First-principles data

Calculations on D022 VAl3 (I4/mmm) with r2SCAN meta-GGA yield a volume of 14.4 Å³ per atom.